Simulation summary

VNb3CN3 (P3m1); BLYP; DOS within ~0.2 eV of EF: 0.411 states/eV per atom
elpasolite K2LiAlH6, biaxial ε∥ = +1.6%, (001) plane; PBEsol; εs: 9
In3NAsSb (P3m1), uniaxial strain ∥ [1-100]: +0.5%; HSE06; DOS within ~0.2 eV of EF: 0.141 states/eV per atom
V2MoCr (F-43m); PBEsol+SOC; DOS within ~0.2 eV of EF: 0.913 states/eV per atom
B11 TiAg (P4/nmm); PBEsol (remark: without LO-TO splitting); maximum zone-center phonon frequency (no LO-TO splitting): 301 1/cm
CoGa2Se4 (I-42m), (001) in-plane biaxial strain of +1.5%, no out-of-plane cell relaxation; TASK; maximum spin magnetic moment on a single atom: 2.500 μ_B
RuPt (P4/mmm); PBEsol+DMFT; maximum dynamically screened moment of a d shell in the paramagnetic state: 0.257 μ_B; largest instantaneous d-electron local moment: 1.620 μ_B; mass enhancement m*/m: 1.203
Li4Ta3NbO12 (Im-3m); SevenNet-0 (machine-learned potential); volume per atom: 13 Å^3/atom
Hf2VNbN4 (P3m1); AM05 (remark: doubtful: it includes the strain energy of another functional's geometry); E_form: -1.4 eV atom⁻¹
MgSi2 (R-3m); PET-OMAD-S (machine-learned potential); B0: 68 GPa
In2Ga3AsBi4 (Imm2); HSE06 (remark: doubtful: it includes the strain energy of another functional's geometry); E_form: -0.1 eV atom⁻¹
Sc2PdCu (P4/mmm); PBEsol; B0: 110 GPa